Calculated properties

Within transition-state theory on r2SCAN+rVV10 (no better than guessing on published processes), the initial uptake of (cyclopentadienyl)tris(dimethylamido)hafnium after the inhibitor trimethoxy(propyl)silane (100 Pa; a full layer wherever it stays) on bare Cu(111) surface relative to amorphous SiO2 with 4.1 OH nm⁻² (at 10 Pa precursor) (remark: this method missed its lab check on sticking probabilities; first steps on ideal surfaces, not a film's selectivity; one patch of a glass that a learned potential made; the slab has a lower form; this approach missed its lab check on selectivity; uptake on Cu(111) may be too high) is found to have a log10[uptake rate on Cu(111) / uptake rate on SiO2] at 150 °C of 0.0, a log10[uptake rate on Cu(111) / uptake rate on SiO2] at 250 °C of -0.1 and a log10[uptake rate on Cu(111) / uptake rate on SiO2] at 350 °C of -0.8.